First-principles data

crystal, symmetry, functional, remark, result
monoclinic BaPbCu4O6, No. 12, GGA-PBEsol, -, Voigt–Reuss–Hill shear modulus 40.77 GPa; VRH Young's modulus 107.9 GPa; max. Γ phonon freq. (computed cell) 597.8 1/cm; Poisson's ratio (Hill) 0.323; polycrystalline longitudinal elastic wave velocity v_l 4.776 km s⁻¹; aggregate shear-wave velocity V_S 2.442 km s⁻¹
tetragonal TaVPd2Si4, No. 123, PET-MAD-S 1.6 (machine-learned potential), -, Voigt–Reuss–Hill shear modulus 50.80 GPa; VRH Young's modulus 138.5 GPa; elastic stiffness constant C11 205.7 GPa; elastic stiffness constant C12 155.2 GPa; elastic stiffness constant C13 146.8 GPa; elastic stiffness constant C33 206.5 GPa
orthorhombic TaAl, No. 65, PET-OMAD-S (machine-learned potential), doubtful, Voigt–Reuss–Hill shear modulus 53.10 GPa; VRH Young's modulus 143.3 GPa; Poisson's ratio (Hill) 0.350; polycrystalline longitudinal elastic wave velocity v_l 4.660 km s⁻¹; aggregate shear-wave velocity V_S 2.240 km s⁻¹; Debye temperature (elastic) 295.6 K
orthorhombic AlB2P2As, No. 44, GGA-PBEsol, -, "Voigt–Reuss–Hill shear modulus 78.85 GPa; VRH Young's modulus 194.7 GPa; Poisson's ratio (Hill) 0.235; hardness (Vickers, empirical estimate) 11.91 GPa; polycrystalline longitudinal elastic wave velocity v_l 8.123 km s⁻¹; aggregate shear-wave velocity V_S 4.783 km s⁻¹"
orthorhombic ordered Mg0.2Cd0.4Hg0.4S, No. 44, PET-OMAD-S (machine-learned potential), -, Voigt–Reuss–Hill shear modulus 15.74 GPa; VRH Young's modulus 43.33 GPa; Poisson's ratio (Hill) 0.376; polycrystalline longitudinal elastic wave velocity v_l 3.799 km s⁻¹; aggregate shear-wave velocity V_S 1.692 km s⁻¹; Debye temperature (elastic) 195.8 K
rhombohedral In2Ga2Al3P7, No. 160, PET-OMat-S (machine-learned potential), -, Voigt–Reuss–Hill shear modulus 41.44 GPa; VRH Young's modulus 104.4 GPa; elastic stiffness constant C11 132.8 GPa; elastic stiffness constant C12 44.15 GPa; elastic stiffness constant C13 37.13 GPa; elastic stiffness constant C33 151.0 GPa
Co2FeZn, P4/mmm, PET-OMat-S (machine-learned potential), -, Voigt–Reuss–Hill shear modulus 64.74 GPa; VRH Young's modulus 171.0 GPa; elastic stiffness constant C11 276.7 GPa; elastic stiffness constant C12 61.15 GPa; elastic stiffness constant C13 144.7 GPa; elastic stiffness constant C33 179.7 GPa
rhombohedral SrNiCu2, No. 160, PET-OMat-S (machine-learned potential), -, Voigt–Reuss–Hill shear modulus 26.36 GPa; VRH Young's modulus 68.95 GPa; elastic stiffness constant C11 140.6 GPa; elastic stiffness constant C12 57.38 GPa; elastic stiffness constant C13 21.20 GPa; elastic stiffness constant C33 86.00 GPa
trigonal Hg2Cd4SeTe5, No. 156, MACE-MPA-0 (machine-learned potential), -, Voigt–Reuss–Hill shear modulus 12.10 GPa; VRH Young's modulus 32.44 GPa; elastic stiffness constant C11 52.53 GPa; elastic stiffness constant C12 30.13 GPa; elastic stiffness constant C13 20.28 GPa; elastic stiffness constant C33 58.08 GPa
trigonal GaAl2AsBi2, No. 156, PET-OMat-S (machine-learned potential), -, Voigt–Reuss–Hill shear modulus 23.58 GPa; VRH Young's modulus 59.67 GPa; elastic stiffness constant C11 75.02 GPa; elastic stiffness constant C12 30.00 GPa; elastic stiffness constant C13 20.36 GPa; elastic stiffness constant C33 89.73 GPa
monoclinic TaW2Ti, No. 6, PET-OMAD-S (machine-learned potential), -, Voigt–Reuss–Hill shear modulus 58.48 GPa; VRH Young's modulus 160.2 GPa; Poisson's ratio (Hill) 0.370; polycrystalline longitudinal elastic wave velocity v_l 4.297 km s⁻¹; aggregate shear-wave velocity V_S 1.952 km s⁻¹; Debye temperature (elastic) 259.3 K
hexagonal La3CuAl3Si2, No. 189, PET-OMat-S (machine-learned potential), -, Voigt–Reuss–Hill shear modulus 38.55 GPa; VRH Young's modulus 98.13 GPa; elastic stiffness constant C11 101.0 GPa; elastic stiffness constant C12 46.88 GPa; elastic stiffness constant C13 57.76 GPa; elastic stiffness constant C33 129.7 GPa
monoclinic AlGaS3, No. 9, PET-OMat-S+D3(BJ) (machine-learned potential), -, Voigt–Reuss–Hill shear modulus 27.87 GPa; VRH Young's modulus 67.52 GPa; max. Γ phonon freq. (computed cell) 498.0 1/cm; excess enthalpy over a mechanical mixture of Cc Ga2S3 and Cc Al2S3 2.531 meV per atom; Poisson's ratio (Hill) 0.211; polycrystalline longitudinal elastic wave velocity v_l 5.009 km s⁻¹
rhombohedral Pb3CdSnTe5, No. 160, PET-OMAD-S (machine-learned potential), -, Voigt–Reuss–Hill shear modulus 16.74 GPa; VRH Young's modulus 44.27 GPa; elastic stiffness constant C11 61.33 GPa; elastic stiffness constant C12 29.33 GPa; elastic stiffness constant C13 34.42 GPa; elastic stiffness constant C33 54.57 GPa
monoclinic VAs4, No. 15, PET-OMat-S (machine-learned potential), -, Voigt–Reuss–Hill shear modulus 45.89 GPa; VRH Young's modulus 113.8 GPa; Poisson's ratio (Hill) 0.240; polycrystalline longitudinal elastic wave velocity v_l 4.787 km s⁻¹; aggregate shear-wave velocity V_S 2.799 km s⁻¹; Debye temperature (elastic) 341.1 K
La2CuGeAl6, P4mm, PET-OMat-S (machine-learned potential), -, Voigt–Reuss–Hill shear modulus 33.69 GPa; VRH Young's modulus 87.76 GPa; elastic stiffness constant C11 115.2 GPa; elastic stiffness constant C12 47.59 GPa; elastic stiffness constant C13 55.56 GPa; elastic stiffness constant C33 119.3 GPa
tetragonal Ti2PtAu, No. 123, MACE-MPA-0 (machine-learned potential), -, Voigt–Reuss–Hill shear modulus 45.82 GPa; VRH Young's modulus 125.9 GPa; elastic stiffness constant C11 197.6 GPa; elastic stiffness constant C12 130.8 GPa; elastic stiffness constant C13 152.2 GPa; elastic stiffness constant C33 248.5 GPa
orthorhombic ordered LaAu2Zn1.5Cd0.5, No. 21, MACE-MPA-0 (machine-learned potential), -, Voigt–Reuss–Hill shear modulus 11.34 GPa; VRH Young's modulus 32.33 GPa; max. Γ phonon freq. (computed cell) 153.2 1/cm; excess enthalpy over a mechanical mixture of I4/mmm LaAu2Zn2 and I4/mmm LaAu2Cd2 9.833 meV per atom; Poisson's ratio (Hill) 0.425; polycrystalline longitudinal elastic wave velocity v_l 2.885 km s⁻¹
monoclinic HfPbSi2CGe3, No. 8, MACE-MPA-0 (machine-learned potential), -, Voigt–Reuss–Hill shear modulus 14.43 GPa; VRH Young's modulus 39.62 GPa; Poisson's ratio (Hill) 0.373; polycrystalline longitudinal elastic wave velocity v_l 3.244 km s⁻¹; aggregate shear-wave velocity V_S 1.460 km s⁻¹; Debye temperature (elastic) 178.8 K
trigonal Ti3TaGe2, No. 164, PET-MAD-S 1.6 (machine-learned potential), -, Voigt–Reuss–Hill shear modulus 63.09 GPa; VRH Young's modulus 164.5 GPa; elastic stiffness constant C11 232.4 GPa; elastic stiffness constant C12 127.5 GPa; elastic stiffness constant C13 57.74 GPa; elastic stiffness constant C33 308.7 GPa
orthorhombic NbAu, No. 67, MACE-MPA-0 (machine-learned potential), -, Voigt–Reuss–Hill shear modulus 24.63 GPa; VRH Young's modulus 70.19 GPa; Poisson's ratio (Hill) 0.425; polycrystalline longitudinal elastic wave velocity v_l 3.758 km s⁻¹; aggregate shear-wave velocity V_S 1.356 km s⁻¹; Debye temperature (elastic) 175.1 K
cubic ordered Ge0.125Si0.875C, No. 216, vdW-DF2, -, Voigt–Reuss–Hill shear modulus 180.5 GPa; VRH Young's modulus 407.9 GPa; elastic stiffness constant C11 360.1 GPa; elastic stiffness constant C12 95.77 GPa; elastic stiffness constant C44 222.4 GPa
trigonal ordered Rb0.5Na0.5ZnBi, No. 164, GGA-PBEsol, -, Voigt–Reuss–Hill shear modulus 15.62 GPa; VRH Young's modulus 38.60 GPa; elastic stiffness constant C11 73.24 GPa; elastic stiffness constant C12 21.78 GPa; elastic stiffness constant C13 12.70 GPa; elastic stiffness constant C33 21.24 GPa
Ca4AsPO, I4mm, GGA-PBEsol, -, Voigt–Reuss–Hill shear modulus 44.12 GPa; VRH Young's modulus 107.1 GPa; elastic stiffness constant C11 140.9 GPa; elastic stiffness constant C12 23.01 GPa; elastic stiffness constant C13 31.46 GPa